DD-RSH-CAM predicts that N on O's site in Sr9Cu2Zn4O14 (C2/m) (site 4i at 0.08 0 0.59) has a transition level above valence band (0/-1) of 3.02 eV and a transition level below conduction band (0/-1) of 1.77 eV. DFT-HSE06 predicts that a V$_{Sn}$ center in triclinic In$_{4}$Sn$_{3}$O$_{12}$ (P1, no. 1) (site 1a at 0.26 0.08 0.54) (remark: further charges may be stable) has a transition level above valence band (0/-4) of 2.17 eV and a transition level below conduction band (0/-4) of 0.58 eV.